Calculated properties

| crystal | symmetry | case | functional | radial distance R of the 3 nearest Sb atoms from Cu [angstrom] | Cu–Sb bond-stretching stiffness for each of the 3 Sb atoms closest to Cu [eV/Å²] | radial distance R of the 3 nearest Al atoms from Cu [angstrom] | Cu–Al bond-stretching stiffness for each of the 3 Al atoms closest to Cu [eV/Å²] |
|---|---|---|---|---|---|---|---|
| AlSb | F-43m | interstitial Cu, charge +1 | DFT (r2SCAN) | 2.62 | 3.1 | 2.63 | 1.5 |